Calculated properties

compound & space group & case & functional & result & lab value \\
\hline
chalcopyrite silver indium sulfide & - & (110) surface, d$_{slab}$ = 6.3 Å & r2SCAN & computed minimum direct band gap 1.904 eV & bulk AgInS2 (chalcopyrite, I-42d): band gap 1.9 eV \\
trigonal Ca$_{2}$NH (calcium nitride hydride) & #164 & (10-10) surface, d$_{slab}$ = 9.0 Å & PBEsol & computed minimum direct band gap 1.282 eV & - \\
trigonal CsKGeF$_{6}$ & #156 & - & PBEsol & static k value 7.0 & - \\
trigonal ordered Sn$_{0.5}$Ge$_{0.25}$Si$_{0.25}$ & #156 & - & PBE & C$_{13}$ 28.99 GPa; C$_{33}$ 101.5 GPa; C$_{44}$ 22.22 GPa & - \\
monoclinic W$_{2}$MoCrN$_{4}$ & #8 & (010) surface, d$_{slab}$ = 7.1 Å & PBE & mean density of states in a window of roughly ±0.2 eV centred on E$_{F}$ 0.567 states/eV per atom; spin polarisation of the electronic states near the Fermi level -1.41 %; largest single-site spin moment (m$_{max}$) 1.600 μ_B & - \\
bcc iron & #229 & (111) surface, d$_{slab}$ = 6.4 Å & PBEsol & nearest-neighbor distance averaged over all atoms 2.343 Å; z$_{max}$ − z$_{min}$ of the slab's atomic positions 5.456 Å; shortest interatomic contact 2.330 Å & - \\
monoclinic ordered Ga$_{0.5}$In$_{0.5}$Sb & #8 & - & PBEsol & V/N 24.8 Å³ per atom & - \\
corundum-type indium oxide & - & (0001) surface, d$_{slab}$ = 7.3 Å & PBEsol & nearest-neighbor distance averaged over all atoms 2.064 Å; z$_{max}$ − z$_{min}$ of the slab's atomic positions 4.900 Å; shortest interatomic contact 1.988 Å & - \\